LDA run on Sc₂S₂Te (space group Immm) finished: volume per atom = 23.3 A^3/atom
PBEsol run on AlNiPSe (space group R3m) finished: θD from the mean sound velocity = 252.0 K
MS-B86bl run on Ag₂BaSiSe₄ (space group I4̄2m), +1% biaxial strain parallel to (001) finished: E(ε) − E(0) = 1.075 meV per atom, mean in-plane stress σ∥ (positive = tensile) = 0.652 GPa
LAK run on Cu₂LiAu (space group P4/mmm) finished: D(E) averaged from about 0.2 eV below to about 0.2 eV above EF = 0.307 states/eV per atom, average band velocity magnitude at EF = 8.068 10⁵ m/s
PET-MAD-S 1.6 (machine-learned potential) run on Al₂VTi (space group I4/mmm) (remark: without LO-TO splitting) finished: highest phonon wavenumber at q = 0 (without LO–TO splitting) = 338 cm^-1
PBEsol run on Ni₂ScGe₂ (space group I4/mmm) finished: volume per atom = 14.7 A^3/atom
r2SCAN run on AlIn₂As₂Sb (space group Imm2) finished: cell parameter a = 4.312 Å, b lattice parameter = 4.342 Å, lattice constant c = 18.36 Å, ρ = 5.103 g cm⁻³, average nearest-neighbor distance = 2.606 Å
PBEsol run on BiAl₂Ti₈Sb (space group P1̄) finished: vL (polycrystal) = 5.782 km/s, shear sound speed (polycrystalline) = 3.228 km/s, θD from the mean sound velocity = 414.4 K
GLLB-SC run on ordered BeCdS₀.₅Te₁.₅ (space group Pmm2) finished: direction-averaged hole mass mh (harmonic mean) = 0.326 m0
HSE06 run on VW (space group Cmmm) finished: D(E) averaged from about 0.4 eV below to about 0.4 eV above EF = 0.724 states/eV per atom, Γ-point frequency of the computational cell's topmost phonon branch = 312.9 cm^-1
r2SCAN run on SrCu2P4 (space group I4/mmm) finished: intrinsic resistivity at 300 K = 67.1 μΩ-cm
vdW-DF2 run on ZnNbTi₂ (space group I4/mmm) finished: wavenumber of the lowest-lying optical phonon at the Brillouin zone centre (negative if imaginary) = 144.5 cm^-1
PBEsol run on PtFe2 (space group Fm-3m) (remark: without LO-TO splitting) finished: highest phonon wavenumber at q = 0 (without LO–TO splitting) = 213 cm^-1
PBEsol run on GeSi₅ (space group I4̄m2), P = 2 GPa (remark: doubtful: two programs disagree under PBEsol) finished: c-axis component of the lattice thermal conductivity tensor at 300 K = 45.90 W/m·K
MACE-MPA-0+D3(BJ) (machine-learned potential) run on SrTe₂O₆ (space group R3) finished: volume per atom = 15.1 A^3/atom
HSE12s run on MoB3 (space group R-3m), +1.6% biaxial strain in the (0001) plane finished: calculated energy band gap = 0.00 eV
revPBE0 run on Ge₂N₂O (space group Cmc2₁), uniaxial [010] strain of +3%, laterally clamped finished: calculated energy band gap = 5.12 eV
PBEsol run on ordered ZnS₀.₅Se₀.₅ (space group P3m1), (0001) biaxial strain, ε∥ = +1%, ε⊥ = 0 (remark: without LO-TO splitting) finished: highest phonon wavenumber at q = 0 (without LO–TO splitting) = 295 cm^-1
r2SCAN+D4 run on Zn₂SrO₃ (space group Immm) finished: formation energy from the elements = -2.10 eV/atom
HSE06 run on CuPt₃Ca₂ (space group R3̄m) finished: wavenumber of the lowest-lying optical phonon at the Brillouin zone centre (negative if imaginary) = 56.19 cm^-1
PBEsol run on Zn₄AgInLa₆ (space group I4/mmm) finished: wavenumber of the lowest-lying optical phonon at the Brillouin zone centre (negative if imaginary) = 25.97 cm^-1
PBEsol run on SnNiPd (space group P4/nmm) finished: D(E) averaged from about 0.2 eV below to about 0.2 eV above EF = 0.265 states/eV per atom
PBEsol run on ordered NaIn₀.₅Ga₀.₅H₂ (space group Amm2), ε_[001] = +1.6%, uniaxial (remark: doubtful) finished: ε∞ (isotropic average) = 7.434, n_avg (long-wavelength limit, mean over directions) = 2.727
HSE06+D3 run on SeP₂O₆F₂ (space group P3̄) finished: calculated direct gap Eg,dir = 5.291 eV
MS-PBEl run on NiFePt₂Ca₄N₂ (space group I4/mmm) (remark: doubtful: it includes the strain energy of another functional's geometry) finished: formation energy from the elements = -0.56 eV/atom
BEEF-vdW run on manganese aluminum boride MAB phase (space group Cmmm), (001) biaxial strain, ε∥ = +3%, ε⊥ = 0 finished: magnetic moment per atom = 0.19 μ_B/atom
MACE-MPA-0 (machine-learned potential) run on ordered GeS₀.₅Se₀.₂₅Te₀.₂₅ (space group Cm) finished: wavenumber of the lowest-lying optical phonon at the Brillouin zone centre (negative if imaginary) = 56.70 cm^-1
mBEEF run on MoLuN₃ (space group Cmcm) finished: direction-averaged hole mass mh (harmonic mean) = 0.682 m0
PBEsol run on RuZr₂Si₂ (space group P4/mbm) finished: D(E) averaged from about 0.2 eV below to about 0.2 eV above EF = 0.371 states/eV per atom, polycrystalline shear modulus in the Voigt-Reuss-Hill approximation = 93.49 GPa, Young's modulus E in the Hill approximation = 239.3 GPa, single-crystal elastic constant C11 = 269.7 GPa, single-crystal elastic constant C12 = 175.8 GPa, single-crystal elastic constant C13 = 121.3 GPa
GLLB-SC run on Zr₂Te₃SeCl₄ (space group Cm) finished: calculated energy band gap = 1.84 eV
r2SCAN run on ordered Zr₂.₅Ti₀.₅Sn (space group I4/mmm) (remark: without LO-TO splitting) finished: highest phonon wavenumber at q = 0 (without LO–TO splitting) = 206 cm^-1
PET-OMAD-S (machine-learned potential) run on Sr2RuAgN (space group P4/mmm) finished: formation energy from the elements = -0.34 eV/atom